DFT results

compound & space group & system & functional & result \\
\hline
delafossite PdCoO₂ & - & (101̄0) biaxial strain, ε = +1.6% & optB88-vdW & density of states within about 0.2 eV of the Fermi energy 0.217 states/eV per atom; mean Fermi velocity ⟨v_F⟩ 4.109 10⁵ m/s; E(ε) − E(0) 7.336 meV per atom; half-trace of the in-plane stress tensor (compression negative) 6.705 GPa \\
Ti₂ZnN MAX phase & - & (0001) biaxial strain, ε = +1% & r²SCAN & density of states within about 0.2 eV of the Fermi energy 0.449 states/eV per atom; E(ε) − E(0) 2.692 meV per atom; half-trace of the in-plane stress tensor (compression negative) 3.487 GPa \\
hexagonal PtCu₂ & P6̄2m, hexagonal & - & r²SCAN & density of states within about 0.2 eV of the Fermi energy 0.395 states/eV per atom \\
tetragonal Ti₃Pd₅ & P4/mmm, tetragonal & (110) biaxial strain, ε = -1.6% & r2SCAN+D3(BJ)-ATM & density of states within about 0.2 eV of the Fermi energy 0.584 states/eV per atom \\
cubic NbNiCo₄ & F4̄3m, cubic & constrained to the NbIrCo₄ lattice & PBEsol & density of states within about 0.2 eV of the Fermi energy 1.750 states/eV per atom; spin polarization ratio near the Fermi energy -67.55 %; largest on-site spin moment 1.150 Bohr magnetons \\
trigonal MgLaNi₂Bi₂ & P3̄m1, trigonal & - & WC & density of states within about 0.2 eV of the Fermi energy 0.602 states/eV per atom \\
tetragonal Ca₄AlAs & P4/mmm, tetragonal & - & PBEsol & density of states within about 0.2 eV of the Fermi energy 0.552 states/eV per atom; polycrystalline shear modulus in the Voigt-Reuss-Hill approximation 17.39 GPa; Young's modulus (Voigt–Reuss–Hill average) 44.39 GPa; second-order elastic constant C11 50.90 GPa; second-order elastic constant C12 32.81 GPa; second-order elastic constant C13 15.23 GPa \\
trigonal Co₂Fe₇ & P3̄1m, trigonal & - & HSE06 & density of states within about 0.2 eV of the Fermi energy 0.652 states/eV per atom \\
tetragonal Pd₅SnSe₂ & I4/mmm, tetragonal & (001) biaxial strain, ε = -3% & HSE06+D3(BJ) & density of states within about 0.2 eV of the Fermi energy 0.230 states/eV per atom; E(ε) − E(0) 17.75 meV per atom; half-trace of the in-plane stress tensor (compression negative) -6.045 GPa \\
monoclinic NiRu₃ & C2/m, monoclinic & - & PBEsol & density of states within about 0.2 eV of the Fermi energy 1.167 states/eV per atom; mean Fermi velocity ⟨v_F⟩ 3.924 10⁵ m/s; polycrystalline shear modulus in the Voigt-Reuss-Hill approximation 172.5 GPa; Young's modulus (Voigt–Reuss–Hill average) 436.8 GPa; ν_VRH 0.266; aggregate compressional wave velocity V_P 6.774 km/s \\
orthorhombic LaPtNi & Imma, orthorhombic & - & LDA (VWN) & density of states within about 0.2 eV of the Fermi energy 0.514 states/eV per atom \\
tetragonal MgMnCo₂ & P4/mmm, tetragonal & (001) biaxial strain, ε = -2.25% & r2SCAN+SOC & density of states within about 0.2 eV of the Fermi energy 0.784 states/eV per atom; largest on-site spin moment 2.569 Bohr magnetons; magnitude of the largest atomic orbital magnetic moment 0.019 Bohr magnetons \\
YFe2Ga2C & P4/mmm & +1.5% biaxial strain in the (001) plane & optB88-vdW & density of states within about 0.2 eV of the Fermi energy 0.751 states/eV per atom; E(ε) − E(0) 6.943 meV per atom; half-trace of the in-plane stress tensor (compression negative) 5.184 GPa \\
rhombohedral Cr₃N₂ & R3̄m, rhombohedral & ε_[11̄00] = -2.4%, uniaxial & LDA (VWN) & density of states within about 0.2 eV of the Fermi energy 0.750 states/eV per atom \\
cubic MgTiAuZn & F4̄3m, cubic & constrained to the MgZrAuZn lattice & r²SCAN & density of states within about 0.2 eV of the Fermi energy 0.532 states/eV per atom; mean Fermi velocity ⟨v_F⟩ 4.030 10⁵ m/s \\
cubic MgZrRu₄ & F4̄3m, cubic & constrained to the MgZrCo₄ lattice & PBEsol+SOC & density of states within about 0.2 eV of the Fermi energy 0.850 states/eV per atom \\